crystal & space group & case & functional & remark & result \\
\hline
MgPbO$_3$ & Pnma & under 5 GPa & r²SCAN & - & volume 11.8 Å³ per atom \\
lithium auride & R-3m & - & PW91 & doubtful: it includes the strain energy of another functional's geometry & energy relative to the CsCl type structure 139.5 meV/atom \\